## HfO2 on SiO2/Si(110), Hf atom (bonded to 6 O at 1.97 to 2.26 Å; bonded to the added O; 0.3 Å into the amorphous SiO2 from the SiO2/HfO2 interface nearest the channel's lower face) at interstitial O (charge -2; 0.8 Å into the amorphous HfO2 from the SiO2/HfO2 interface nearest the channel's lower face) in a stack
HSE06 results
remark: one small model of the interface; includes a wider rearrangement of the stack
intrinsic-atomic-orbital (IAO) charge of Hf (ground state): 1.64 e

## amorphous MoO3 surface bearing 4.1 OH groups per square nanometer, a model of the native oxide on Mo metal, reaction OH* + BuSH → SBu* + H2O (BuSH = butanethiol), 10 Pa gas pressure, 1.46 nm² cell
transition-state theory on rev-vdW-DF2//r²SCAN+rVV10 results
remark: this method missed its lab check on sticking probabilities; one patch of a glass that a learned potential made; with estimated vibrations
log10 of the net rate per site in s⁻¹, ignoring competing reactions (150 °C): -10.9
log10 of the net rate per site in s⁻¹, ignoring competing reactions (250 °C): -8.3
log10 of the net rate per site in s⁻¹, ignoring competing reactions (350 °C): -6.6
log10 of the net rate per site in s⁻¹, ignoring competing reactions (450 °C): -5.3

## elementary step CH3CH(CH)CH3* → CH3CH(C)CH3* + H* on the Al-terminated (110) surface of γ-TiAl
RPBE//rev-vdW-DF2 results
remark: not checked against measurements
reaction energy (each species adsorbed separately): -0.31 eV

## the reaction MoCl4* + H* → MoCl3* + HCl* on Mo(110) precovered with 5.3 H per nm², 1.12 nm² cell
harmonic transition-state theory on rev-vdW-DF2 results
remark: this method missed its lab check on clean surfaces' barriers; it may split as it lands; no saddle, and the path may rise further; may be too fast, as any rise to the separated fragments isn't counted
log10 of the forward rate constant in s⁻¹ (200 °C, per site at unit coverages): -11.7
log10 of the forward rate constant in s⁻¹ (300 °C, per site at unit coverages): -7.0
log10 of the forward rate constant in s⁻¹ (400 °C, per site at unit coverages): -3.8

## diamond cubic Si (Fd-3m), S on Si's site next to Sn on Si's site, charge +2, atom: Si with 3 Si at 2.35 to 2.37 Å and 1 S at 2.39 Å, 2.4 Å from the defect
HSE06 ΔSCF on r²SCAN geometries results
remark: such values missed their lab check; one k-point can split like atoms by about 0.3 eV; the frozen core may make Si's shifts 10 to 20% too large
core-level Si 2p binding-energy shift (relative to the perfect crystal): 1.64 eV

## isolated Ca⁰–In⁰ atom pair, lowest state identified, atoms colliding head-on, vs. initial relative kinetic energy
scalar-relativistic PBE0 results
remark: not checked against measurements
distance of closest approach (at 1000 eV): 0.600 Å
distance of closest approach (at 3000 eV): 0.4081 Å

## amorphous InGaZnO4 (cooled at 270 K/ps), Zn atom (with a share of the trapped electrons; neighbours O at 1.91, 1.94 and 2.07 Å; nearest metal In at 2.66 Å; 1.99 Å from the defect) at an O vacancy holding one H (charge -1; as H on metal; the missing O was bonded to 1 In and 3 Zn; nearest metals In at 1.6 Å, In at 1.8 Å, Zn at 2.0 Å, Zn at 3.6 Å and In at 3.9 Å)
r2SCAN results
remark: not checked against measurements; a learned potential made the glass; metals trap two of the electrons, and in HSE06 such forms are almost never as stable as charge +1; includes a lasting rearrangement of the glass; without the cell's charged background, about 0.2 eV higher per unit of positive charge; with the core hole its sign may differ
initial-state Zn 1s binding-energy shift (relative to its element's mean in the defect-free film): 1.14 eV
initial-state Zn 1s binding-energy shift (relative to the same atom without the defect): 1.14 eV

## free-standing (111) slab of monoclinic (P21/c) Hf0.5Zr0.5O2 with 2 cation layers, Hf/Zr alternating plane by plane, after adsorption of 4 H2O per side per 49 Å² cell
PBEsol on r²SCAN+rVV10 geometries results
remark: not checked against measurements
energy relative to the bulk monoclinic (P21/c) phase and free H2O at 0 K: -183.9 meV per cation

## alpha-quartz SiO2 (P3221), Y on Si's site, net spin 2 μB at charge +1 and 1 μB at charge 0
HSE06 results
remark: it has rearranged away from the named sites; the same atoms are lower as another defect
transition level above valence band (+1/0): 1.04 eV
transition level below conduction band (+1/0): 6.78 eV

## I transfer from adsorbed Al(acac)I to the Al/Rh-terminated RhAl(110) surface to leave adsorbed Al(acac), acac: acetylacetonate
RPBE//rev-vdW-DF2 results
remark: a pose with a barely broken bond is lower; an earlier saddle may be higher; the top lies below the separated reactants or products
activation barrier from the adsorbed reactant: -0.21 eV

## amorphous oxide with a metal composition of In:Ga:Zn = 3:1:1, nearest metal to an H on metal at interstitial H (charge -1)
LAK ΔSCF on r²SCAN geometries results
remark: not checked against measurements; a learned potential made the glass; without the cell's charged background, about 0.2 eV higher per unit of positive charge; some sites include a lasting rearrangement of the glass; most sites probably have a lower form
core-level Zn 2p binding-energy shift (relative to its element's mean in the defect-free film, mean over 4 sites where that is Zn): 0.08 eV
core-level Zn 2p binding-energy shift (relative to its element's mean in the defect-free film, lowest of 4 sites where that is Zn): -0.21 eV
core-level Zn 2p binding-energy shift (relative to its element's mean in the defect-free film, highest of 4 sites where that is Zn): 0.41 eV

## a Si vacancy near the interface of HfO2 on Si(001), 1.7 Å into the Si from interface 1, the upper (001) face of Si against HfO2, at a site bonded to 4 Si
r2SCAN results
remark: one site in one model; a metastable level in HSE06; not converged with the cell's size; the same calculation in HSE06 missed its lab check
transition level above valence band of Si (0/-1): 0.46 eV

## Cl-for-O substitution in amorphous In-Ga oxide with 1 In to every 2 Ga, mean over sites, Fermi level at the conduction band minimum, against ½Cl2 and ½O2
HSE06 (relaxed in HSE06) results
remark: a learned potential made the glass; not checked against measurements
formation energy (charge +1): 2.21 eV

## interstitial H near the interface of Si3N4 on the polar faces of Al0.25Ga0.75N, 5.0 Å into the amorphous Si3N4 from interface 1, the metal face, (0001), of Al0.25Ga0.75N against Si3N4, bonded to 1 N at charge +1, bonded to 1 Si at charge -1
HSE06 results
remark: one site in one model
net spin moment (charge state -1): 0.00 μB
length of the H atom's shortest bond, to Si (charge state -1): 1.507 Å
intrinsic atomic orbital (IAO) charge of the H atom (charge state -1): -0.25 e

## OSG (SiCOH) with two methyl groups per three Si atoms (modeled as Si27C18O45H54), reaction Si-CH3 + H2O → Si-OH + CH4 of one molecule with one Si-CH3 bond, final state, single site selected for low ETS, initially d(Si–C) = 1.83 Å, attacked Si bonded to 3 O + 1 C, leaving C to 3 H + 1 Si at θ = 110°, 111°, 113° from this bond
r²SCAN+rVV10 results
remark: the glass is a bond-switching model
Bader charge of the attacked Si: 3.26 e
Bader charge of the molecule's O: -1.48 e

## theta-alumina, H in an interstitial position neighboring F substituting for O, charge 0, at a 3-fold site of O, C1 symmetry, local vibrational mode: the highest of 3, mainly a stretch of Al-H
PBEsol at r²SCAN's lattice results
remark: rough, as the stretch pulls hard on its neighbours
harmonic wavenumber: 1921 cm-1

## Cu substituting for Al at the coincidence interface of Al-terminated θ-CuAl2(001) with TiN(001), most favourable site, a single antisite atom per 0.72 nm², 1:4 in-plane cell ratio, misoriented by 0°, TiN strained 0.3%/0.3%
r2SCAN results
remark: an idealized interface, with no sites tried inside the TiN
shortest Cu-Al distance from the antisite atom: 2.48 Å
shortest Cu-Cu distance from the antisite atom: 2.61 Å
shortest Cu-Ti distance from the antisite atom: 2.82 Å
shortest Cu-N distance from the antisite atom: 3.11 Å
Bader charge of the Cu antisite atom: -1.60 e
Voronoi volume of the Cu antisite atom: 14.5 Å³

## amorphous oxide with a metal composition of In:Ga:Zn = 10:1:1, Ga atom (bonded to 4 O; 3.84 Å from the defect) at an O vacancy (charge 0; the missing O was bonded to 3 In; nearest metals In at 1.4 Å, In at 2.1 Å, In at 2.2 Å, In at 3.2 Å and In at 3.6 Å)
LAK on r²SCAN geometries results
remark: such values missed their lab check; a learned potential made the glass
quadrupole coupling C_Q of ⁷¹Ga: -10.6 MHz

## wz-AlN with a cation-site Lu concentration of 8.33%, film orientation (0001), +3% biaxial strain, Al44Lu4N48 simulation cell, one quasi-random structure
r²SCAN+rVV10 results
density: 3.952 g/cm³
effective polar phonon frequency (perpendicular to c): 603 cm-1
effective polar phonon frequency (along c): 541 cm-1

## asymmetrical tilt boundary (-6 6 7)/(-7 7 5) in face-centered cubic copper, tilt axis [110], misorientation 12.7°
PBEsol + Landauer transport results
remark: the same calculation in r2SCAN missed its lab check; a lower structure may exist; may depend on the cell's size; may not be converged
specific resistance: 0.136 fΩ m²
mean electron reflection probability (incident from the (-6 6 7) grain): 12.9 %
mean electron reflection probability (incident from the (-7 7 5) grain): 13.4 %
Landauer conductance per area: 0.9684 ×10¹⁵ S/m²

## 0.25 ML O(hcp)/Ru(0001)-(2×2), Cl atom (bonded to Hf, and to Ru of the surface; one of 2 alike) of intact adsorbed HfCp2Cl2, surface concentration Γ = 0.99 nm⁻²
RPBE ΔSCF on r²SCAN+rVV10 geometries results
remark: its lab check passed, but had no case like this
core-level Cl 2p3/2 binding energy (from the Fermi level, calibrated to one measured line): 198.43 eV

## cleavage of fluorine from surface-bound SiClF, with SiCl and F both staying adsorbed, on TaSi2(10-12) terminated by silicon
rev-vdW-DF2 results
remark: not checked against measurements
reaction energy (each species adsorbed separately): -0.29 eV

## the aqueous cleavage of the P-O bond of PO(OH)2-OSi(OH)3 (a cluster model of phosphosilicate glass) by water (helped by H3PO4), 3 further explicit waters, etchant at 1 mol/L, an alternative to the lowest path found, associative path
ωB97M-V/SMD//B3LYP-D4 results
remark: this method missed its lab check
Gibbs energy barrier at 25 °C (largest rise from the reactants or any minimum reached first): 102.5 kJ/mol

## clean Si(001)-2×1, strained by +3.0% in its plane, with its top layer of P, reaction 2 P (top layer) → P2(g) + a dimer vacancy (desorption of a group V dimer) at the two atoms of one dimer (bare P and bare P), A = 2.51 nm² per surface cell
rev-vdW-DF2//r²SCAN+rVV10 results
remark: not checked against measurements; for the first to leave a perfect terrace
reaction energy (to the separated products): 5.18 eV

## lanthanum- and yttrium-doped Pca2_1 Hf0.5Zr0.5O2 with the two dopants on 3.12% and 3.12% of the cation sites respectively and 1.56% of the O sites vacant for charge compensation, fully relaxed, single Hf15Zr15LaYO63 SQS
r²SCAN+rVV10 results
volume per cation site: 33.94 Å³
mean polar displacement of the anions from their fluorite sites: 0.279 Å

## NiAl (Pm-3m), In migration by the vacancy mechanism, on Al's site, paired with a vacancy of Al
optB86b-vdW on r²SCAN geometries results
remark: the same calculation in r2SCAN missed its lab check; an upper bound
activation energy of diffusion at a fixed vacancy concentration: 1.62 eV

## ZrF4(-111) in the β phase, reaction Zr* + 4 F* + C2H6(g) → Zr vacancy + ZrF3(C2H5)(g) + HF(g) at a top Zr atom (originally bonded to 6 F), surface area of 1.80 nm² per cell
HSE06-D3(BJ)//r²SCAN+rVV10 results
remark: r2SCAN+rVV10 missed its lab check on which materials etch
overall reaction energy per atom removed: 4.74 eV

## Si3H8* → SiH3SiH2* + SiH3* on Si-terminated PtSi(011) (lattice parameters b < a < c)
harmonic transition-state theory on RPBE//rev-vdW-DF2 results
log10 of the backward rate constant in s⁻¹ (300 °C, per site at unit coverages): -7.7
log10 of the reaction probability per collision from the gas (300 °C): -14.2

## a-Si3N4 surface bearing 4.3 NH2 groups and 4.3 NH groups per nm², inhibitor layer of ethanethiol (bound by EtSH + NH2* → C2H5S* + NH3), A = 1.16 nm² per cell
HSE06-D3(BJ)//r²SCAN+rVV10 results
remark: r2SCAN+rVV10 missed its lab check on layers' densities and losses; one patch of a glass that a learned potential made; the slab has a lower form; this layer may not form
reaction energy per added molecule (from 0 to 0.9 per nm²): -0.48 eV
reaction energy per added molecule (from 0.9 to 1.7 per nm²): -0.32 eV
reaction energy per added molecule (from 1.7 to 2.6 per nm²): -0.30 eV
reaction energy per added molecule (from 2.6 to 3.4 per nm²): -0.24 eV
reaction energy per added molecule (from 3.4 to 4.3 per nm²): 0.40 eV

## Hf(OiPr)4 adsorbed on 4H-SiC(0001), with one OH on each top Si atom, undissociated, 0.56 molecules/nm²
r²SCAN+rVV10 results
remark: an idealized termination
deformation energy of the surface: 1.18 eV
deformation energy of the adsorbate: 1.58 eV
interaction energy of the deformed adsorbate and surface: -4.11 eV
nonlocal dispersion term of the adsorption energy: -1.06 eV

## tetragonal copper dialuminide (#140), isolated 0.57 nm thick (110) slab, 5 atomic planes, both surfaces truncated at the Al plane 1.35 Å above the next Al plane, ordered array of 4.9 Cl adatoms per nm² on the upper surface, current in the [1-1-1] direction at 300 K
RPBE on rescaled r²SCAN geometries results
remark: not checked against measurements
ballistic conductance per width: 5.85 G₀/nm
ballistic conductance per cross-sectional area: 0.787 ×10¹⁵ S/m²
ratio to the bulk's ballistic conductance per area: 0.810
ratio to the bulk's conductivity (at the same constant relaxation time): 0.575
ratio to the clean film's ballistic conductance (along the same crystal direction): 0.751

## a single Ru adatom on two layers of pseudomorphic Pd on W(110)
RPBE results
remark: the same calculation in r2SCAN+rVV10 missed its lab check on metal adatoms; the adatom is metastable, as it's lower once it enters or rearranges the surface; the added element's arrangement is assumed
adsorption energy from the free atom (negative if bound): -3.741 eV